DFT results

When BaAl<sub>2</sub>Se<sub>4</sub> (I4/m) is calculated with MACE-MPA-0 (machine-learned potential), the wavenumber of the lowest-lying optical phonon at the Brillouin zone centre (negative if imaginary) is -50.97 cm⁻¹.
When Cu<sub>2</sub>TlAlSe<sub>4</sub> (I-4) is calculated with HSEsol, the computed energy band gap is 0.84 eV.
When Ag<sub>3</sub>SeO<sub>4</sub>F (P-43m) is calculated with rSCAN, the mean atomic volume is 14.6 Å³ per atom.
When W2TaSi2C5 (P3m1) is calculated with DFT (PBEsol), the density of states N(E) averaged over approximately E<sub>F</sub> ± 0.2 eV is 0.312 states/eV per atom.